added boron atom in amorphous TaN, in one cell, at the most stable site, with nearby atoms Ta 2.20, Ta 2.28, Ta 2.28, Ta 2.32, Ta 2.36, Ta 2.41 Å away by r2SCAN meta-GGA (remark: a most stable site has a host atom moved to another place, and a lower one may have been missed; a learned potential made the glass) => vibrational frequency of B in the fixed host (lowest of three modes) 524 cm⁻¹, vibrational frequency of B in the fixed host (middle of three modes) 615 cm⁻¹, vibrational frequency of B in the fixed host (highest of three modes) 711 cm⁻¹
amorphous phase of In-Ga-Zn-O with 5:1:3 cation stoichiometry, In atom (with a share of the trapped electrons; neighbours O at 2.08, 2.10, 2.13 and 2.30 Å; nearest metal In at 2.94 Å; 3.59 Å from the defect) at interstitial H (charge -1; as a hydroxyl; nearest metals Zn at 2.3 Å, Zn at 2.4 Å, In at 2.5 Å, Zn at 2.7 Å and Ga at 2.8 Å) by r2SCAN ΔSCF (remark: not checked against measurements; a learned potential made the glass; the structure isn't a minimum in HSE06; it may ionize in a larger cell; metals trap two of the electrons, and in HSE06 such forms are almost never as stable as charge +1; includes a lasting rearrangement of the glass; without the cell's charged background, about 0.2 eV higher per unit of positive charge) => core-level In 3d binding-energy shift (relative to its element's mean in the defect-free film) -0.83 eV
an O vacancy in amorphous In-Zn oxide (In:Zn = 1:2), 156-atom sample no. 6 by HISS + transition-state theory with r2SCAN prefactors (remark: a learned potential made the glass; not checked against measurements) => log10 of the diffusivity's Arrhenius prefactor in cm²/s (charge +2, 100 to 400 °C) 0.3
dimer-reconstructed Si₀.₅Ge₀.₅(100) bearing OH on Si and H on Ge in all dimers, in an alternating left-right pattern along the row, surface O atom (bonded to Si, and to Zr of the adsorbate; 0.1 Å above the adsorbate-free surface's top heavy atom) beside reacted ZrCp(NMe2)3 (turned into C11H24N3Zr (with H from the slab, on O)), coverage 0.82 per nm² by r2SCAN+rVV10 (remark: one random arrangement of the alloy; other products may be lower) => bond length O-Si 1.61 Å, bond length O-Zr (to the adsorbate) 2.08 Å
amorphous In-Zn oxide (In:Zn = 2:1), O atom (neighbours In at 2.12 Å (which has 5 O), In at 2.15 Å (6 O), In at 2.39 Å (6 O), In at 2.40 Å (6 O)), defect-free, quenched sample 2, 1 eV broadening, energy scale calibrated to ZnO's measured peak by r2SCAN with a full core hole (remark: not checked against measurements; a learned potential made the glass) => peak cross-section of the O K-edge absorption (1st of 3 peaks) 1.53 Mb, peak cross-section of the O K-edge absorption (2nd of 3 peaks) 0.66 Mb, peak cross-section of the O K-edge absorption (3rd of 3 peaks) 0.62 Mb
vapor-phase conversion of SiH(CH₂CH₃)(CH₃)₂ and Zn(C₂H₅)₂ into SiH(CH₂CH₃)₂(CH₃) and Zn(C₂H₅)(CH₃) by exchange of ligands by CCSD(T)//ωB97X-D3(BJ) (remark: not checked against measurements) => reaction enthalpy at 298 K -8.3 kJ/mol
SiH2CH3 adsorbed on Ni/Si-terminated NiSi(111) precovered with 1.9 Me-amd per nm², 1.54 nm² cell, Me-amd: N,N'-dimethylacetamidinate by r2SCAN+rVV10//rev-vdW-DF2 (remark: the same calculation in rev-vdW-DF2 missed its lab check on clean surfaces; the layer rearranges into a higher form than its reference, and a lower one may exist; the search may have missed a lower arrangement of the layer; the clean surface's cell may differ in width) => change in adsorption energy from the clean surface (positive if weaker) 0.31 eV
gas-phase silylation Cu(iPr-amd) + SiH2Cl2 → Cu(SiHCl2) + HiPr-amd, HiPr-amd: N,N'-diisopropylacetamidine, iPr-amd: N,N'-diisopropylacetamidinate by transition-state theory with Eckart tunneling on ωB97M-V//ωB97X-D3(BJ) (remark: not checked against measurements; overstated, as the saddle lies below the reactants; the pair may be trapped as a complex) => log10 of the rate constant in cm³ molecule⁻¹ s⁻¹ (100 °C, high-pressure limit) -12.9, log10 of the rate constant in cm³ molecule⁻¹ s⁻¹ (200 °C, high-pressure limit) -13.4, log10 of the rate constant in cm³ molecule⁻¹ s⁻¹ (300 °C, high-pressure limit) -13.8, log10 of the rate constant in cm³ molecule⁻¹ s⁻¹ (400 °C, high-pressure limit) -13.9
CuAu-type InGaAs₂, Ag_Ga, In and Ga in alternate (001) planes (the real alloy is mostly random), charge -2, atom: As with 1 Ga at 2.41 Å, 1 Ag at 2.55 Å and 2 In at 2.58 Å, 2.5 Å from the defect by r2SCAN meta-GGA => Bader charge of As (ground state) -0.61 e, change in the Bader charge of As (from the perfect crystal) 0.08 e
4H-silicon carbide, Mg_Si-Fᵢ complex, 4H polytype, charge -1, C1 but nearly Cs symmetry, local vibrational mode: the 6th highest of 6 found about its light atoms, in a phonon gap by r2SCAN meta-GGA (remark: the structure changed as it relaxed; further local modes may be missing) => share of the mode's kinetic energy (on the defect's Mg) 0.26, share of the mode's kinetic energy (on a C 1.43 Å from the defect's F) 0.22, share of the mode's kinetic energy (on the defect's F) 0.13, share of the mode's kinetic energy (on a C 2.08 Å from the defect's Mg) 0.07, share of the mode's kinetic energy (on a Si 2.60 Å from the defect's Mg) 0.03, angle of the motion from the c axis (for the defect's Mg) 11 degrees
H diffusion along the coherent interface of Ir(111) with Ru(0001), matched at 1:1 surface cells, rotated by 0°, Ru strained by 0.5% and 0.5% by RPBE (remark: the same calculation in r2SCAN missed its lab check; an idealized interface) => energy of the substitutional H above the most stable state of H there 1.04 eV
isolated Cu adatom at the A step of stepped Ag(111) (square microfacet) by r2SCAN+rVV10 (remark: this method missed its lab check on metal adatoms) => adsorption energy at the step's foot, from the free atom (negative if bound) -3.392 eV
clean Co(0001) surface, band of the symmetric Co-Cl stretch of Cl bonded to three Co (mixed with the motion of the slab's own bonds; one mode per cell) at the reacting site after the step MoOCl4 → MoOCl3* + Cl*, 0.8 nm² cell by rev-vdW-DF2 (remark: not checked against measurements; the product may have lower forms) => infrared intensity (per cell, field normal to the surface) 2.7 km/mol
selenium-doped GaP (F-43m) with a dopant concentration of 7.7×10²⁰ atoms/cm³ (3.12% of the phosphorus replaced), periodic array of neutral dopants, at the undoped r2SCAN lattice, no spin-orbit coupling by r2SCAN meta-GGA (remark: the same calculation in HSE06 missed its lab check) => calculated change in the band gap (undoped host with as many electrons in jellium) -0.009 eV
reaction Rh(EtCp)(cod)* → Rh(EtCp)* + cod* on Rh(111) precovered with 1.3 (EtCp) per nm², 1.57 nm² cell, cod: 1,5-cyclooctadiene by r2SCAN+rVV10//rev-vdW-DF2 (remark: the same calculation in rev-vdW-DF2 missed its lab check on clean surfaces' barriers; DFT didn't follow the whole path; the slab's lower magnetic state isn't used) => activation barrier from the adsorbed reactant 1.58 eV
amorphous phase of In-Ga-Zn-O with 1:4:1 cation stoichiometry, O atom (bonded to 3 Ga and 1 Zn; to 3 Ga without the defect; 3.30 Å from the defect) at interstitial H (charge +1; as a hydroxyl; nearest metals Ga at 2.4 Å, Zn at 2.5 Å, Ga at 3.1 Å, Ga at 3.2 Å and Ga at 3.3 Å) by r2SCAN meta-GGA (remark: such values missed their lab check; a learned potential made the glass; includes a lasting rearrangement of the glass) => quadrupole coupling C_Q of ¹⁷O 3.78 MHz, field-gradient asymmetry η 0.72
the gas-phase reaction Hf(nPr)(OMe)3 → Hf(OMe)3 + nPr by a collision-limit estimate on ωB97M(2)//PBE0-D3(BJ) (remark: not checked against measurements) => log10 of an upper bound on the high-pressure rate constant in s⁻¹ (200 °C) -13.3, log10 of an upper bound on the high-pressure rate constant in s⁻¹ (300 °C) -7.4, log10 of an upper bound on the high-pressure rate constant in s⁻¹ (400 °C) -3.2
amorphous Al₂O₃ film with TaN(001) top and bottom electrodes and 4.8 × 10¹⁴ cm⁻² of extra oxygen, O atom (bonded to 1 Si at 1.72 Å and 2 Al at 1.84 Å; bonded to the added Si; 3.9 Å into the amorphous Al2O3 from the electrode's outer plane) at Si on Al's site (2.9 Å into the amorphous Al2O3 from the electrode's outer plane) in a stack by PBEsol ΔSCF on r2SCAN geometries (remark: atoms' shifts narrowly missed their lab check; one small model of the interface; the stack has a lower, rebuilt form; the shift's zero is unsure by a few tenths of an eV) => core-level O 1s binding-energy shift (relative to the mean line 3 to 5.5 Å from the metal in the amorphous Al2O3 without the defect) 1.27 eV, initial-state part of the O 1s shift (relative to the mean line 3 to 5.5 Å from the metal in the amorphous Al2O3 without the defect) 1.29 eV, final-state (screening) part of the O 1s shift (relative to the mean line 3 to 5.5 Å from the metal in the amorphous Al2O3 without the defect) -0.02 eV
Ni₂Al₃ [P3̄m1, trigonal], Cd_Ni by optB86b-vdW on r2SCAN geometries (remark: not checked against measurements) => solution energy (against bulk Cd and bulk Ni) 2.55 eV
monoclinic hafnium oxide [P2₁/c, monoclinic], Ta_Hf-Zr_Hf complex, charge -1, spin 1, about C1 symmetry, nucleus: Hf with 7 O at 2.06 to 2.25 Å, 3.39 Å from the atom with the most spin by DD-PBE0 on HSE06 geometries (remark: hardly checked against measurements for such a metal; the isotropic part lacks core polarization) => isotropic ¹⁷⁷Hf hyperfine coupling a 8.42 MHz, axial ¹⁷⁷Hf hyperfine coupling b (A∥ = a + 2b) -0.20 MHz
reaction Ru(cyclo[C(C(CH3)2)CHCHC(CH3)CHCH])(chd)* → Ru(chd)* + cyclo[C(C(CH3)2)CHCHC(CH3)CHCH]* on Ru(10-11), chd: 1,3-cyclohexadiene by rev-vdW-DF2 (remark: the saddle has no imaginary mode on a rigid slab; the barrier may be too low, as DFT didn't follow the whole path) => net Bader charge on the adsorbate in the transition state -0.80 e, zero-point correction to the forward barrier -0.04 eV
selenium-doped AlP (F-43m) with a dopant concentration of 3.8×10²⁰ atoms/cm³ (1.56% of the phosphorus replaced), periodic array of neutral dopants, at the undoped r2SCAN lattice, no spin-orbit coupling by LAK on r2SCAN geometries (remark: not checked against measurements) => Fermi level above the conduction band edge (undoped host with as many electrons in rigid bands) 0.214 eV, density of states at the Fermi level (undoped host with as many electrons in rigid bands) 2.9e+21 per eV per cm³
Si–O bond cleavage in Si(OH)₂F-OSiH₃ (a cluster model of SiO₂) by OH⁻ in aqueous solution, 4 further explicit waters, etchant at 1 mol/L, associative path by ωB97M-V/SMD//B3LYP-D4 (remark: this method missed its lab check) => gas-phase electronic part of the Gibbs energy barrier at 25 °C 71.7 kJ/mol, continuum solvation part of the Gibbs energy barrier at 25 °C -17.3 kJ/mol, zero-point part of the Gibbs energy barrier at 25 °C -1.8 kJ/mol, thermal enthalpy part of the Gibbs energy barrier at 25 °C -6.3 kJ/mol, entropic (-TΔS) part of the Gibbs energy barrier at 25 °C 14.0 kJ/mol
sinoite (disilicon dinitride oxide), Cu_Si, charge -3, atom: Si with 1 O at 1.55 Å and 3 N at 1.77 to 1.78 Å, 3.1 Å from the defect by r2SCAN meta-GGA => Bader charge of Si (ground state) 3.11 e, change in the Bader charge of Si (from the perfect crystal) -0.04 e
clean Mo(110) surface, band of the skeletal bend at C bonded to two C, Mo and N (mixed with the Mo-C stretch of C bonded to two C, Mo and N; the highest in wavenumber of 3 such; one mode per cell) at the reacting site after the step aniline → NHPh* + H* (aniline dissociates at a bond to H), 1.1 nm² cell by r2SCAN+rVV10 (remark: such values missed their lab check in r2SCAN+rVV10; the product may have lower forms) => harmonic wavenumber 629 cm-1
polar orthorhombic (Pca21) HfO2 with Mg on 6.25% of the cation sites and compensating vacancies on 3.12% of the O sites, (001) film at -2% biaxial strain, one quasi-random Hf30Mg2O62 cell, uniform polarization reversal with oxygen crossing the cation planes, through Pbcm by HSE06 on r2SCAN+rVV10 geometries (remark: not checked against measurements) => switching barrier 163.7 meV per formula unit
tetragonal germanium dioxide, N_O-N_O complex, in its lowest form at each charge by r2SCAN meta-GGA (remark: not checked against measurements) => lowest principal value of the elastic dipole (positive if it expands the crystal) (charge +2, Fermi level at the valence band top) 12.3 eV, middle principal value of the elastic dipole (positive if it expands the crystal) (charge +2, Fermi level at the valence band top) 16.5 eV, highest principal value of the elastic dipole (positive if it expands the crystal) (charge +2, Fermi level at the valence band top) 26.4 eV
bare Al(111), C atom (bonded to 3 H and N; one of 4 alike) of intact adsorbed Hf(NEtMe)4, coverage 0.69 per nm² by r2SCAN ΔSCF on r2SCAN+rVV10 geometries (remark: not checked against measurements) => core-level C 1s binding-energy shift (relative to C bonded to 3 H and N in gaseous Hf(NEtMe)4, a mean over 4 such atoms, after adding the adsorbate-free surface's work function) -0.92 eV, initial-state part of the C 1s shift (relative to C bonded to 3 H and N in gaseous Hf(NEtMe)4, a mean over 4 such atoms, after adding the adsorbate-free surface's work function) 0.99 eV, final-state (screening) part of the C 1s shift (relative to C bonded to 3 H and N in gaseous Hf(NEtMe)4, a mean over 4 such atoms, after adding the adsorbate-free surface's work function) -1.91 eV
two adjacent substitutional O atoms on Se sites within the same Se layer of suspended single-layer 2H-MoSe₂ by HSE06 hybrid DFT (remark: not checked against measurements) => formation energy when neutral (from O2 gas and solid Se) -2.23 eV
inverse spinel zinc orthostannate [P4₁22, tetragonal], Pt_Zn, on the 4a site with 6 O neighbours at a mean 2.13 Å by DD-RSH-CAM (remark: this charge state isn't settled) => distance from the Pt atom to its nearest neighbour, O (charge +2) 1.99 Å, displacement of the Pt atom from the lattice site (charge +2) 0.12 Å, distance from the Pt atom to its nearest neighbour, O (charge +1) 2.02 Å, displacement of the Pt atom from the lattice site (charge +1) 0.11 Å, distance from the Pt atom to its nearest neighbour, O (charge 0) 2.03 Å, displacement of the Pt atom from the lattice site (charge 0) 0.12 Å
p(2×2)-O/Ir(111) (0.25 ML, fcc hollow), Cl atom (bonded to Sn, and to Ir of the surface; one of 2 alike) of intact adsorbed SnCl4, coverage 0.98 per nm² by PBEsol ΔSCF on r2SCAN+rVV10 geometries (remark: its lab check passed, but had no case like this; at best metastable, as a reacted form is lower) => core-level Cl 2p3/2 binding energy (from the Fermi level, calibrated to one measured line) 197.78 eV
AlI₃* → AlI₂* + I* on Al/Ni-terminated NiAl(110) with 1.2 iPr-amd per nm², 1.64 nm² cell, iPr-amd: N,N'-diisopropylacetamidinate by rev-vdW-DF2 (remark: this method missed its lab check on clean surfaces' barriers; a bond is so stretched that an adsorbate may be little more than its pieces; an adsorbed state may be short-lived; it may split as it lands; no saddle was found on the path; the top lies below the separated reactants or products) => energy of the proposed path's top above the adsorbed reactant -0.02 eV